Simulation summary

gas-phase dissociative ionization e⁻ + GeMe3(OPh) → GeMe2(OPh) + CH3⁺ + 2 e⁻ | ωB97M-V//ωB97X-D3(BJ) (remark: not checked against measurements) | reaction threshold energy from thermochemistry at 0 K: 13.15 eV
gas-phase dissociative electron attachment e⁻ + SiMe2(NiPr2) → SiMe(NiPr2)⁻ + CH3 | ωB97M-V//ωB97X-D3(BJ) (remark: not checked against measurements) | reaction threshold energy from thermochemistry at 0 K: 2.21 eV
gas-phase dissociative ionization e⁻ + SiCpH2 → SiH2 + Cp⁺ + 2 e⁻ | ωB97M-V//ωB97X-D3(BJ) (remark: not checked against measurements) | reaction threshold energy from thermochemistry at 0 K: 10.21 eV
gas-phase OH⁺ formation via e⁻ + MoOCl(OH) → MoOCl + OH⁺ + 2e⁻ | CCSD(T)//ωB97X-D3(BJ) (remark: not checked against measurements; some of this molecule's thresholds have a large triples correction) | reaction threshold energy from thermochemistry at 0 K: 17.47 eV
gas-phase dissociative electron attachment e⁻ + HfCl4(thf) → HfCl3(thf)⁻ + Cl, thf: tetrahydrofuran | ωB97M-V//ωB97X-D3(BJ) (remark: not checked against measurements) | reaction threshold energy from thermochemistry at 0 K: 4.45 eV
gas-phase dissociative ionization e⁻ + LaEtCl2 → LaEtCl + Cl⁺ + 2 e⁻ | r2SCAN-D4//ωB97X-D3(BJ) (remark: not checked against measurements) | reaction threshold energy from thermochemistry at 0 K: 18.35 eV
gas-phase NO⁺ formation via e⁻ + Rh(CO)<sub>2</sub>(NO) → Rh(CO)<sub>2</sub> + NO⁺ + 2e⁻ | r2SCAN-D4//ωB97X-D3(BJ) (remark: not checked against measurements) | reaction threshold energy from thermochemistry at 0 K: 11.91 eV
HfCl<sub>2</sub> + I⁻ channel of DEA to gaseous HfCl<sub>2</sub>I | B2GP-PLYP-D3(BJ)//ωB97X-D3(BJ) (remark: not checked against measurements; spin-contaminated) | reaction threshold energy from thermochemistry at 0 K: 0.87 eV
gas-phase dissociative ionization e⁻ + SnMe(OH)2 → SnMe(OH)⁺ + OH + 2 e⁻ | CCSD(T)//ωB97X-D3(BJ) (remark: not checked against measurements) | reaction threshold energy from thermochemistry at 0 K: 10.72 eV
the gas-phase dissociative electron attachment e⁻ + Sn(OH) → Sn + OH⁻ | ωB97M-V//ωB97X-D3(BJ) (remark: not checked against measurements; an atom's spin-orbit lowering may be too small) | reaction threshold energy from thermochemistry at 0 K: 2.01 eV
e + SiHI<sub>2</sub> → I + SiHI+ + 2e (dissociative ionization, gas phase) | PBE0-D3(BJ)//ωB97X-D3(BJ) (remark: not checked against measurements) | reaction threshold energy from thermochemistry at 0 K: 10.78 eV
gas-phase dissociative electron attachment e⁻ + Zr(OiPr) → Zr⁻ + OiPr | B2GP-PLYP-D3(BJ)//ωB97X-D3(BJ) (remark: not checked against measurements; spin-contaminated; an atom's spin-orbit lowering may be too small) | reaction threshold energy from thermochemistry at 0 K: 4.76 eV
gas-phase dissociative ionization e⁻ + MgMeCl → MgCl⁺ + CH3 + 2 e⁻ | PBE0-D3(BJ)//ωB97X-D3(BJ) (remark: not checked against measurements) | reaction threshold energy from thermochemistry at 0 K: 10.41 eV
the gas-phase dissociative ionization e⁻ + SiH2(PMe3) → SiH(PMe3) + H⁺ + 2 e⁻ | ωB97M-V//ωB97X-D3(BJ) (remark: not checked against measurements) | reaction threshold energy from thermochemistry at 0 K: 16.73 eV
dissociative (e,2e) ionization of gas-phase Rh(OH) to Rh⁺ and neutral OH | PBE0-D3(BJ)//ωB97X-D3(BJ) (remark: not checked against measurements; an atom's spin-orbit lowering may be too small) | reaction threshold energy from thermochemistry at 0 K: 10.44 eV
gas-phase dissociative electron attachment e⁻ + Ru(EtCp)Me(CO)2 → Ru(EtCp)(CO)2⁻ + CH3 | PBE0-D3(BJ)//ωB97X-D3(BJ) (remark: not checked against measurements) | reaction threshold energy from thermochemistry at 0 K: 0.54 eV
the gas-phase dissociative ionization e⁻ + InMeCl → InMe⁺ + Cl + 2 e⁻ | B2GP-PLYP-D3(BJ)//ωB97X-D3(BJ) (remark: not checked against measurements) | reaction threshold energy from thermochemistry at 0 K: 10.03 eV
O atom elimination from SnO<sub>2</sub> upon gas-phase electron capture to leave the SnO⁻ anion | ωB97M-V//ωB97X-D3(BJ) (remark: not checked against measurements) | reaction threshold energy from thermochemistry at 0 K: 1.63 eV
gas-phase dissociative ionization e⁻ + Ti(NMe2)2(OH) → Ti(NMe2)(OH)⁺ + NMe2 + 2 e⁻ | ωB97M-V//ωB97X-D3(BJ) (remark: not checked against measurements) | reaction threshold energy from thermochemistry at 0 K: 9.63 eV
gas-phase dissociative ionization e⁻ + Si(NEt2)2 → Si(NEt2) + NEt2⁺ (rearranged) + 2 e⁻ | ωB97M-V//ωB97X-D3(BJ) (remark: not checked against measurements) | reaction threshold energy from thermochemistry at 0 K: 8.63 eV
gas-phase dissociative ionization e⁻ + nPr → C2H5 + CH2⁺ + 2 e⁻, parent molecule: propyl radical | B2GP-PLYP-D3(BJ)//ωB97X-D3(BJ) (remark: not checked against measurements) | reaction threshold energy from thermochemistry at 0 K: 14.37 eV
the gas-phase ion-pair formation e⁻ + WO2(OH)(OtBu) → WO(OH)(OtBu)⁺ + O⁻ + e⁻ | ωB97M-V//ωB97X-D3(BJ) (remark: not checked against measurements) | reaction threshold energy from thermochemistry at 0 K: 12.69 eV
gas-phase dissociative electron attachment e⁻ + SnCl2(SMe2) → SnCl(SMe2) + Cl⁻ | PBE0-D3(BJ)//ωB97X-D3(BJ) (remark: not checked against measurements) | reaction threshold energy from thermochemistry at 0 K: 0.48 eV
gas-phase dissociative electron attachment e⁻ + Cr(acac)3 → Cr(acac)2 + acac⁻, acac: acetylacetonato | B2GP-PLYP-D3(BJ)//ωB97X-D3(BJ) (remark: not checked against measurements) | reaction threshold energy from thermochemistry at 0 K: 0.57 eV
e + GeFI<sub>2</sub> → I + GeFI+ + 2e (dissociative ionization, gas phase) | r2SCAN-D4//ωB97X-D3(BJ) (remark: not checked against measurements) | reaction threshold energy from thermochemistry at 0 K: 10.49 eV
gas-phase dissociative electron attachment e⁻ + Cu(acac)(NCMe) → Cu(NCMe) + acac⁻, NCMe: acetonitrile, acac: acetylacetonato | B2GP-PLYP-D3(BJ)//ωB97X-D3(BJ) (remark: not checked against measurements) | reaction threshold energy from thermochemistry at 0 K: 1.56 eV
gas-phase dissociative ionization e⁻ + AlCl2(OtBu) → AlCl(OtBu) + Cl⁺ + 2 e⁻ | r2SCAN-D4//ωB97X-D3(BJ) (remark: not checked against measurements) | reaction threshold energy from thermochemistry at 0 K: 17.98 eV
gas-phase electron-impact dissociative ionization MoI + e⁻ → Mo⁺ + I + 2e⁻ | r2SCAN-D4//ωB97X-D3(BJ) (remark: not checked against measurements; includes a large, rough spin-orbit shift) | reaction threshold energy from thermochemistry at 0 K: 10.02 eV
gas-phase NH<sub>2</sub>⁺ formation via e⁻ + IrF(NH<sub>2</sub>) → IrF + NH<sub>2</sub>⁺ + 2e⁻ | B2GP-PLYP-D3(BJ)//ωB97X-D3(BJ) (remark: not checked against measurements; includes a large, rough spin-orbit shift; a ground state's spin is unsure; spin-contaminated) | reaction threshold energy from thermochemistry at 0 K: 14.81 eV
the gas-phase dissociative ionization e⁻ + BeBr2 → BeBr⁺ + Br + 2 e⁻ | r2SCAN-D4//ωB97X-D3(BJ) (remark: not checked against measurements) | reaction threshold energy from thermochemistry at 0 K: 13.36 eV
H atom elimination from CH<sub>2</sub>FCN upon gas-phase electron capture to leave the CHFCN⁻ anion, parent molecule: fluoroacetonitrile | ωB97M-V//ωB97X-D3(BJ) (remark: not checked against measurements) | reaction threshold energy from thermochemistry at 0 K: 2.31 eV
gas-phase dissociative electron attachment e⁻ + TeHEt → TeH + C2H5⁻ | B2GP-PLYP-D3(BJ)//ωB97X-D3(BJ) (remark: not checked against measurements) | reaction threshold energy from thermochemistry at 0 K: 2.43 eV